Computed values

Compound, Case, Functional, Remark, Result
"hydroxylated monoclinic ZrO2(001), with 7.5 bridging OH per nm²", "O atom (in C2H3O2; bonded to C; accepting 2 H bonds from O) of reacted acetic acid (split into C2H3O2 (on Zr) and H (on O)), coverage 0.93 per nm²", HSE06 ΔSCF on r²SCAN+rVV10 geometries, not checked against measurements; other products may be lower, core-level O 1s binding-energy shift (relative to O bonded to C in gaseous AcOH) -1.66 eV
"In-Ga-Zn oxide (amorphous, 2:1:3 metal atomic ratio)", "O atom (neighbours Zn at 1.92 Å (which has 4 O), Zn at 2.00 Å (4 O), Zn at 2.16 Å (4 O), In at 2.16 Å (5 O); 2.33 Å from the defect) at an O vacancy holding one H (charge +1; as H on metal; the missing O was bonded to 3 In and 1 Zn; nearest metals In at 2.0 Å, Zn at 2.3 Å, In at 2.4 Å, In at 2.5 Å and Zn at 2.8 Å)", r²SCAN ΔSCF, "not checked against measurements; a learned potential made the glass; without the cell's charged background, about 0.2 eV higher per unit of positive charge", core-level O 1s binding-energy shift (relative to its element's mean in the defect-free film) -0.33 eV
non-crystalline HfO2 layer over a non-crystalline InGa3Zn2O8 underlayer, O atom (bonded to 1 Zn at 1.99 Å and 2 Hf at 1.99 to 2.14 Å; at the interface) in a stack, PBEsol ΔSCF on HSE06 geometries, atoms' shifts narrowly missed their lab check; one small model of the interface, core-level O 1s binding-energy shift (relative to the mean line inside the atom's own layer) -0.77 eV; initial-state part of the O 1s shift (relative to the mean line inside the atom's own layer) -0.72 eV; final-state (screening) part of the O 1s shift (relative to the mean line inside the atom's own layer) -0.05 eV
La-incorporated HfO2/SiO2 on Si(001), O atom (bonded to 1 Si at 1.59 Å and 1 La at 2.25 Å with an angle of 143°; 3.7 Å from the defect's centre; 0.6 Å into the amorphous SiO2 from the SiO2/HfO2 interface nearest the channel's upper face) at an O vacancy with added H (charge +1; at the SiO2/HfO2 interface nearest the channel's upper face) in a stack, HSE06 ΔSCF, atoms' shifts narrowly missed their lab check; one small model of the interface; includes a wider rearrangement of the stack; atoms move off their sites, core-level O 1s binding-energy shift (relative to the mean line inside the amorphous SiO2 on the channel's upper face without the defect) -1.98 eV